Calculated properties

Task: estimate the DFT (PBE) result for AgSi₄ (Fmmm, orthorhombic) (remark: doubtful: it includes the strain energy of another functional's geometry).
Answer: enthalpy of formation 0.38 eV per atom

Task: estimate the DFT (r2SCAN) result for SrTi₂ZrO₆ (R32, rhombohedral) (remark: doubtful: it includes the strain energy of another functional's geometry).
Answer: enthalpy of formation -3.21 eV per atom

Q: What does DFT (PBEsol) give for ReMoO6 (P4/mmm) (remark: doubtful)?
A: The enthalpy of formation is -1.82 eV per atom.

Q: What does DFT (r2SCAN) give for ordered ReS₀.₅Se₁.₅ (P3m1, trigonal) (remark: doubtful: it includes the strain energy of another functional's geometry)?
A: The enthalpy of formation is -0.16 eV per atom.

Q: What does PET-OMAD-S (machine-learned potential) give for Ti₅V₂C₂N₅ (R3m, rhombohedral)?
A: The enthalpy of formation is -1.50 eV per atom.

Task: estimate the DFT (PBE) result for ordered TiNCl₀.₅Br₀.₅ (Pmm2, orthorhombic) (remark: doubtful: it includes the strain energy of another functional's geometry).
Answer: enthalpy of formation -1.52 eV per atom

Q: What does DFT (PBE) give for LiHS (Pcca, orthorhombic)?
A: The enthalpy of formation is -0.78 eV per atom.
When LiHS (phase not stated) is measured, the formation enthalpy is -254.4 kJ/mol.

Task: estimate the DFT (PBE) result for HfCoP (Pnma, orthorhombic).
Answer: enthalpy of formation -1.14 eV per atom

Task: estimate the PET-OMat-S (machine-learned potential) result for NiCr2S4 (Fd-3m).
Answer: enthalpy of formation -0.64 eV per atom

Task: estimate the DFT (PBE) result for Cd₃Zn₃S₅Se (Pmm2, orthorhombic) (remark: doubtful: it includes the strain energy of another functional's geometry).
Answer: enthalpy of formation -0.44 eV per atom

Task: estimate the DFT (r2SCAN) result for ZrRuN2 (R-3m).
Answer: enthalpy of formation -0.95 eV per atom

Task: estimate the PET-OMAD-S+D3(BJ) (machine-learned potential) result for Hg5Se2Te3 (I-4m2).
Answer: enthalpy of formation -0.07 eV per atom

Task: estimate the MACE-MPA-0 (machine-learned potential) result for Pt3Pd5 (Cmm2).
Answer: enthalpy of formation -0.03 eV per atom

Q: What does DFT (PBEsol) give for ordered CsAuI₁.₅Cl₁.₅ (Fmm2, orthorhombic) (remark: doubtful: it includes the strain energy of another functional's geometry)?
A: The enthalpy of formation is -0.98 eV per atom.

Q: What does PET-OMat-S (machine-learned potential) give for CaC₂-III?
A: The enthalpy of formation is -0.08 eV per atom.
In experiments on CaC2 (C11, I4/mmm), the formation enthalpy is -59.8 kJ/mol (298 K).

Q: What does DFT (PBE) give for YScAl2O6 (I-42m)?
A: The enthalpy of formation is -3.19 eV per atom.

Task: estimate the DFT (LDA) result for a two-dimensional crystal of ordered NbWS₂Te₁.₅Se₀.₅ (remark: doubtful: it includes the strain energy of another functional's geometry).
Answer: enthalpy of formation -0.68 eV per atom

Q: What does DFT (PBEsol) give for half-Heusler MnPtSn (F4̄3m, cubic)?
A: The enthalpy of formation is -0.27 eV per atom.

Task: estimate the DFT (PBEsol) result for Fe₂IrGa (Fm3̄m, cubic).
Answer: enthalpy of formation -0.01 eV per atom

Task: estimate the PBE+U result for Mg₄MnO₅ (P3m1, trigonal).
Answer: enthalpy of formation -2.78 eV per atom

Task: estimate the revPBE result for C₃Si (P6₃mc, hexagonal) (remark: doubtful: it includes the strain energy of another functional's geometry).
Answer: enthalpy of formation 0.45 eV per atom

Task: estimate the DFT (r2SCAN) result for Sr₂HfSnO₆ (P4/mmm, tetragonal) (remark: doubtful: it includes the strain energy of another functional's geometry).
Answer: enthalpy of formation -3.13 eV per atom

Q: What does rev-vdW-DF2 give for ordered Al₀.₅In₀.₅N (R3̄m, rhombohedral)?
A: The enthalpy of formation is -0.49 eV per atom.

Q: What does PBE+U give for LiNiBO₃ (Cc, monoclinic)?
A: The enthalpy of formation is -2.22 eV per atom.